Calculated properties

crystal; space group; system; method; remark; result
beta-FeSi2; -; nitrogen replacing silicon, site 16g at 0.13 0.23 0.45; r²SCAN with HSE06 band edges; -; luminescence band width at 300 K for capture of an electron by the defect with charge 0 0.26 eV
SrCaTeSe; R3m; Te vacancy; r²SCAN+rVV10 with HSE06 band edges; further charges may be stable; luminescence band width at 300 K for capture of an electron by the defect with charge +2 0.36 eV
Ba2(BO3)Br; P-3m1; Se on Br's site; r²SCAN with HSE06 band edges; further charges may be stable; luminescence band width at 300 K for capture of an electron by the defect with charge 0 0.48 eV
SrGa2Si2O8; C2/c; Al on Si's site, site 8f at 0.14 0.42 0.9; r²SCAN with HSE06 band edges; -; luminescence band width at 300 K for capture of an electron by the defect with charge 0 0.60 eV
orthorhombic Ag2O3; Fdd2, #43; vacancy on the silver sublattice; r²SCAN with HSE06 band edges; -; luminescence band width at 300 K for capture of an electron by the defect with charge +2 0.47 eV
rock-salt SrS; -; nitrogen replacing sulfur; r²SCAN+rVV10 with HSE06 band edges; -; photoluminescence linewidth at 300 K for recombination of a valence-band hole with the defect in charge state -1 0.47 eV
GaN; -; iron replacing gallium; HSE06; -; photoluminescence linewidth at 300 K for recombination of a valence-band hole with the defect in charge state -1 0.50 eV
triclinic Lu2Ge2O7; P-1, #2; vacancy on the oxygen sublattice, site 2i at 0.04 0.9 0.64; r²SCAN with HSE06 band edges; further charges may be stable; photoluminescence linewidth at 300 K for recombination of a valence-band hole with the defect in charge state 0 0.75 eV
SrSn(PO4)2; C2/c; Cl on O's site, site 8f at 0.05 0.28 0.1; r²SCAN with HSE06 band edges; -; photoluminescence linewidth at 300 K for recombination of a valence-band hole with the defect in charge state -1 0.83 eV
petedunnite (CaZnSi2O6); C2/c, #15; vacancy on the calcium sublattice; r²SCAN with HSE06 band edges; further charges may be stable; luminescence band width at 300 K for capture of an electron by the defect with charge -1 0.84 eV
ZnO; -; manganese interstitial; DD-RSH-CAM; -; luminescence band width at 300 K for capture of an electron by the defect with charge +3 0.85 eV
orthorhombic Pb3ZrTi2O9; Pmm2, #25; nitrogen replacing oxygen, site 1c at 0.5 0 0.65; r²SCAN with HSE06 band edges; -; luminescence band width at 300 K for capture of an electron by the defect with charge 0 0.58 eV
triclinic CuZn3InS5; P1, #1; vacancy on the zinc sublattice, site 1a at 0.99 0.4 0.79; r²SCAN with HSE06 band edges; further charges may be stable; luminescence band width at 300 K for capture of an electron by the defect with charge -1 0.23 eV
monoclinic MgZn2(AsO4)2; P2_1/c, #14; fluorine replacing oxygen, site 4e at 0.28 0.64 0.46; r²SCAN with HSE06 band edges; -; photoluminescence linewidth at 300 K for recombination of a valence-band hole with the defect in charge state -1 0.73 eV
rhombohedral Tm6UO12; R-3, #148; niobium replacing uranium; r²SCAN with HSE06 band edges; -; luminescence band width at 300 K for capture of an electron by the defect with charge 0 0.66 eV
perovskite BaSnO3; -; potassium replacing barium; DD-RSH-CAM; further charges may be stable; luminescence band width at 300 K for capture of an electron by the defect with charge 0 0.66 eV